| compound | space group | case | theory | remark | result |
|---|---|---|---|---|---|
| an extra Pd atom in hydrogenated amorphous silicon carbonitride (SiCN:H) with 39% H | - | mean over cells' lowest sites | DD-PBE0 on r2SCAN geometries | not checked against measurements; the glass is a bond-switching model | ε(2+/0) − E<sub>v</sub> 1.49 eV; ε(0/-) − E<sub>v</sub> 4.47 eV |
| NiSi(010) (clean surface, Pnma indexing, b = shortest axis) | - | surface Si atom (bonded to 4 Ni and Si, and to N of the adsorbate; 0.2 Å above the adsorbate-free surface's top heavy atom; one of 2 alike) beside intact adsorbed Zr(NEtMe)4, coverage 0.44 per nm² | r2SCAN ΔSCF on r2SCAN+rVV10 geometries | its lab check passed, but had no case like this; the thin slab distorts; the surface is metastable, as it has a lower form; partly dissociated, with a bond stretched by over 18% | E<sub>B</sub>(Si 2p3/2) (E<sub>F</sub> = 0, calibrated to one experimental line) 99.69 eV; Si 2p3/2 relative binding energy (substrate line set to zero) 0.13 eV; initial-state term of ΔE<sub>B</sub>(Si 2p3/2) relative to the substrate line 0.04 eV; final-state component of the Si 2p3/2 CLS (referenced to the substrate line) 0.09 eV |
| amorphous Ta<sub>2</sub>O<sub>5</sub> with 4.7 OH/nm² | - | reaction O-Ti(NMe2)3* + H2O → O-Ti(NMe2)2(OH)* + HNMe2 (co-reactant's ligand exchange; following O-H* + Ti(NMe2)4 → O-Ti(NMe2)3* + HNMe2; the grafted Ti is bonded to two O and one OH of the surface), 1.27 nm² cell | RPBE//r2SCAN+rVV10 | r2SCAN+rVV10 missed its lab check on barriers; a barrierless path may exist; a higher saddle may lie on the way; a lower path may exist; one patch of a glass that a learned potential made; other bonds change too | E<sub>a</sub> from the adsorbed state -0.64 eV; E<sub>TS</sub> relative to separated reactants -1.07 eV; activation energy of the reverse reaction starting from the adsorbed products 0.27 eV |
| aluminum arsenide | - | defect pair of the As vacancy and a C dopant on an As site, charge 0, Cs symmetry | RPBE at r2SCAN's lattice | the defect has a further local mode, which wasn't calculated | C–Al separation averaged over 3 neighbours of the defect's carbon atom (64-site supercell, single-k-point sampling) 2.006 angstrom |
| β-Si3N4(10-10) with 4.5 NH2 and 4.5 NH per nm² | - | band of the C-H stretch of CH3 bonded to N (the higher in wavenumber of 2 such; one mode per cell) at the reacting site after the step N-H* + Hf(NMe2)4 → N-Hf(NMe2)3* + HNMe2, 1.3 nm² cell | r2SCAN+rVV10 | such values missed their lab check in r2SCAN+rVV10; the product may have lower forms | ω<sub>harm</sub> 3068 cm-1; anharmonic frequency (Morse estimate) 2939 cm-1; harmonic band position after H → D exchange 2265 cm-1 |
| adsorbed CH<sub>3</sub>CH<sub>2</sub>OH on Ir(111) (cyclopentadienyl precoverage 1.9 nm⁻²) | - | 1.61 nm² cell | rev-vdW-DF2 | the layer has a lower arrangement that the search missed | Bader net charge Q<sub>ads</sub> 0.01 e; adsorption-induced work function change -0.17 eV; highest harmonic vibrational frequency of the adsorbate 3368 cm-1 |
| V_In near the interface of Al<sub>2</sub>O<sub>3</sub> with cation-terminated In<sub>0.5</sub>Ga<sub>0.5</sub>As(001) | - | 6.4 Å into the In0.5Ga0.5As from interface 2, the lower cation-terminated (001) face of In0.5Ga0.5As against Al2O3, at a site bonded to 4 As | HISS | one site in one model; the defect moves or rebonds away from this site; the same calculation in HSE06 missed its lab check | defect transition level (+3/+1) above E<sub>V</sub> of In<sub>0.5</sub>Ga<sub>0.5</sub>As 0.38 eV; defect transition level (+1/-2) above E<sub>V</sub> of In<sub>0.5</sub>Ga<sub>0.5</sub>As 0.58 eV |
| decomposition of surface-bound MoOCl<sub>4</sub> to surface-bound MoCl<sub>4</sub> and O on Mo(110) with 10.7 coadsorbed CO per nm² | - | 1.12 nm² cell | r2SCAN+rVV10//rev-vdW-DF2 | the same calculation in rev-vdW-DF2 missed its lab check on clean surfaces' barriers; it may split as it lands; a ligand has nearly left the adsorbed molecule; the layer rearranges into a higher form than its reference, and a lower one may exist; only an estimate, as no saddle converged; the top lies below the separated reactants or products | activation energy of the reverse reaction from the separately adsorbed products 1.47 eV |
| silicon | - | defect pair of a S substitutional and a B substitutional, in its lowest form at each charge | DD-r2SCAN | - | lowest principal value of the force dipole tensor at defect charge q = +1, Fermi level at the top of the valence band (positive when it dilates the crystal) -10.8 eV; P<sub>2</sub> (principal elastic dipole components ordered P<sub>1</sub> ≤ P<sub>2</sub> ≤ P<sub>3</sub>, positive = expansive), q = +1, E<sub>F</sub> = E<sub>VBM</sub> -10.8 eV; largest elastic dipole eigenvalue at charge +1, Fermi energy at the valence-band maximum (positive if the lattice expands) 0.6 eV |
| (0001) face of wurtzite-structure ZnO after hydroxylation, carrying 5.6 OH bridges per nm² | - | intact adsorbed H2O, coverage 0.92 per nm² | r2SCAN on r2SCAN+rVV10 geometries | the slab has an unscreened polarization field; a bond of the surface opens | E<sub>vac</sub>(with adsorbate) − E<sub>vac</sub>(without adsorbate) 0.98 eV |
| N vacancy with added H near the Al<sub>2</sub>O<sub>3</sub>/Al<sub>0.25</sub>Ga<sub>0.75</sub>N(0001) interface | - | 1.5 Å into the Al0.25Ga0.75N from interface 1, the Ga face, (0001), of Al0.25Ga0.75N against Al2O3 | DFT (r2SCAN) | one site in one model; the defect moves or rebonds away from this site; includes a wider rearrangement of the stack; an unsure charge correction; the passivant doesn't stay bonded at the defect; its depth differs with its charge; not checked against measurements | dissociation energy for release of a free H atom, defect charge q = +3 in both initial and final states 0.46 eV; dissociation energy for release of a free H atom, defect charge q = +2 in both initial and final states 2.03 eV; energy cost of removing the bound H as a free atom with the Fermi energy at the valence band edge E<sub>v</sub> of Al<sub>0.25</sub>Ga<sub>0.75</sub>N 2.70 eV; BE w.r.t. free H atom (positive = bound, midgap E<sub>F</sub> in Al<sub>0.25</sub>Ga<sub>0.75</sub>N) 1.26 eV |
| reaction of WBr4F with HF to form WBr3F2 and HBr in the gas phase | - | - | transition-state theory with Eckart tunneling on ωB97M-V//ωB97X-D3(BJ) | this method missed its lab check on rates; strong spin-orbit coupling is left out | log10(k<sub>∞</sub>/cm³ molecule⁻¹ s⁻¹) at 100 °C -14.4; log10(k<sub>∞</sub>/cm³ molecule⁻¹ s⁻¹) at 200 °C -14.1; log10(k<sub>∞</sub>/cm³ molecule⁻¹ s⁻¹) at 300 °C -13.9; log10(k<sub>∞</sub>/cm³ molecule⁻¹ s⁻¹) at 400 °C -13.7 |
| rutile germania | P4<sub>2</sub>/mnm | Ti at an interstitial site | hybrid DFT (HSE06) | a lower state may be missing; a further charge may be stable; this method missed its lab check | highest thermodynamically stable charge state 4 e; minimum stable charge q<sub>min</sub> 0.00 e |
| diamond (carbon) | - | defect pair of the C self-interstitial and an As substitutional, charge +2, spin 1/2, about Cs symmetry | r2SCAN on HSE06 geometries | - | net unpaired spin on all arsenic atoms combined 0.01 electrons; net unpaired spin on all carbon atoms combined 0.99 electrons |
| gas-phase abstraction Rh(MeCp)(chd) + O → Rh(cyclo[CH2CHCHCHCHCH])(MeCp) + OH | - | chd: 1,3-cyclohexadiene | PBE0-D3(BJ)//ωB97X-D3(BJ) | the same calculation in ωB97M-V missed its lab check on transition metals' reaction enthalpies | enthalpy change from reactants to products at 298 K -87.2 kJ mol⁻¹ |
| the aqueous cleavage of the Ge-Si bond of Ge(SiH3)(OH)2-SiH3 (a cluster model of SiGe) by water | - | 4 further explicit waters, in pure water, associative path | r2SCAN-D4/SMD//B3LYP-D4 | this method missed its lab check; ωB97M-V's barriers for Ge and SiGe are far above those from measured etch rates | Gibbs energy of activation at 25 °C taken as the largest increase from the reactants or any preceding minimum 140.2 kJ mol⁻¹; decadic logarithm of the Eyring–Polanyi rate per bond in s⁻¹ at 25 °C in neat water -11.8 |